According to AM05, tetragonal Ti2Cu3 (No. 129) has a net moment of 0.06 μB/atom.

As measured, HfCo2Ga (Heusler) has a saturation moment per atom of 0.15 μB. According to r2SCAN, tetragonal HfCo2Ga (No. 131) has a net moment of 0.30 μB/atom.

At the r2SCAN-L level, CdCrF6 (R-3) shows a net moment of 0.25 μB/atom.

According to r2SCAN+SOC, CuAl2O4 spinel has a net moment of 0.14 μB/atom.

According to MS-B86bl, Fe4IrGa5 (P4/mmm) (on the lattice of Fe4IrAl5) has a net moment of 0.24 μB/atom.

At the WC level, defect chalcopyrite MnGa2Se4 (uniaxial [001] strain of -0.5%) shows a net moment of 0.71 μB/atom.

According to r2SCAN, tetragonal Ti3Co2Cu2 (No. 139) (under 3 GPa) (remark: doubtful: two programs disagree under PBEsol) has a net moment of 0.23 μB/atom.

According to r2SCAN, triclinic V2S3O9 (No. 1) has a net moment of 0.00 μB/atom.

According to r2SCAN, trigonal PbMnZnF6 (No. 149) (fixed BaMnZnF6 cell) has a net moment of 0.56 μB/atom.

At the optPBE-vdW level, orthorhombic Mn2IrCo2PdAl2 (No. 74) shows a net moment of 1.13 μB/atom.

According to r2SCAN, tetragonal Cs2MoBr5I (No. 107) has a net moment of 0.22 μB/atom.

At the r2SCAN+rVV10 level, monoclinic Ni2MoTe6 (No. 12) (remark: not the ground state; doubtful: the cells may differ in a second way, such as a distortion that only some of them made, so their differences needn't come from the stated change) shows a net moment of 0.29 μB/atom.